{"compound": "Mo1 Se10 Ta4", "space_group": "Cm", "system": "Sb-for-Ta substitution (Sb(Ta)) (site 3 of 4), 1 in 12", "method": "PET-OMAD-S (machine-learned potential)", "remark": "doubtful: it includes the strain energy of another functional's geometry", "ΔE_sub [eV]": 3.73}
{"compound": "U3Pd3Sb4", "space_group": "I-43d", "system": "As substituting for Sb, 1 in 16", "method": "DFT-PBEsol", "total magnetic moment per cell [μB]": 24, "maximum site-projected spin moment [μB]": 1.924}
{"compound": "Cr1 Fe1 Si2 Y1 (100) surface", "space_group": "I4̄m2", "system": "7.7 Å film", "method": "PBEsol+DMFT", "largest long-lived d-shell local moment in the paramagnetic state [μB]": 3.528, "maximum equal-time d-shell moment [μB]": 3.752}
{"compound": "A15 Nb₃Al", "system": "Pb-for-Nb substitution (Pb(Nb)), 1 in 24", "method": "DFT (r2SCAN)", "average DOS within approximately ±0.4 eV of the Fermi level [states/eV per atom]": 0.951}
{"compound": "Mg3HfAu4", "space_group": "P4/mmm", "system": "(110) surface, 6.9 Å film", "method": "DFT-PBEsol", "average DOS within approximately ±0.2 eV of the Fermi level [states/eV per atom]": 0.564}
{"compound": "Ag1 Bi1 S1 Te1", "space_group": "P4/nmm", "method": "r²SCAN+SOC", "remark": "doubtful: it includes the strain energy of another functional's geometry", "enthalpy of formation [eV per atom]": -0.12}
{"compound": "Pd1 Se4 Sn1", "space_group": "P2₁/c", "method": "DFT-PBEsol", "enthalpy of formation [eV per atom]": -0.23}
{"compound": "N8 Sc3 Ti5", "space_group": "R3̄m", "system": "neutral N vacancy (V(N)) (next to 3 Sc and 3 Ti), 32-atom cell, from the pure elements", "method": "hybrid DFT (HSE06)", "remark": "doubtful: it includes the strain energy of another functional's geometry", "ΔE_f [eV]": 3.67}
{"compound": "Cd1 S6 Se2 Zn7", "space_group": "P1", "system": "P-for-Se substitution (P(Se)) (next to 4 Zn), 1 in 4", "method": "r²SCAN+SOC", "remark": "doubtful: it includes the strain energy of another functional's geometry", "ΔE_sub [eV]": 2.15}
{"compound": "Ga3AlSb4", "space_group": "P-4m2", "system": "Cd substituting for Ga (site 1 of 2), 1 in 12", "method": "PBEsol+U", "computed electronic gap between occupied and empty levels [eV]": 0.000}
{"compound": "orthorhombic YAlO₃", "system": "In-for-Al substitution (In(Al)), 25% In", "method": "hybrid DFT (HSE06)", "a-axis lattice constant [angstrom]": 5.486, "b-axis lattice constant [angstrom]": 7.564, "unit cell dimension c [angstrom]": 5.236, "average bond length at the dopant site (6 nearest neighbors) [angstrom]": 2.113, "change in cell volume per atom [%]": 7.234}
{"compound": "Nb1 Ta11 (010) surface", "space_group": "Cmmm", "system": "20.9 Å film", "method": "DFT (r2SCAN)", "average nearest-neighbor distance ⟨d_NN⟩ [angstrom]": 2.817, "z_max − z_min of the slab's atomic positions [angstrom]": 18.53, "shortest interatomic contact [angstrom]": 2.770}
{"compound": "Ag1 Al3 Zr12", "space_group": "P4/mmm", "system": "neutral antisite Al on the Zr sublattice (Al(Zr)) (site 5 of 5), 32-atom cell", "method": "DFT (r2SCAN)", "average outward displacement of the defect's nearest neighbors [angstrom]": -0.022, "maximum host-atom displacement [angstrom]": 0.057}
{"compound": "Ga2 In2 S3 Te1", "space_group": "Pm", "system": "Mg-for-In substitution (Mg(In)) (6-fold site), 1 in 8", "method": "DFT (r2SCAN)", "a-axis lattice constant [angstrom]": 4.948, "b-axis lattice constant [angstrom]": 3.804, "unit cell dimension c [angstrom]": 10.49, "average bond length at the dopant site (6 nearest neighbors) [angstrom]": 2.910, "change in cell volume per atom [%]": -1.979}
{"compound": "Mg1 S1 Se2 Zn2 (010) surface", "space_group": "Imm2", "system": "10.0 Å film", "method": "N12", "remark": "doubtful: it includes the strain energy of another functional's geometry", "specific surface energy [J/m²]": 0.38}
{"compound": "Br1 I1 La1", "space_group": "P2₁/m", "method": "SCAN+rVV10", "average DOS within approximately ±0.4 eV of the Fermi level [states/eV per atom]": 0.629}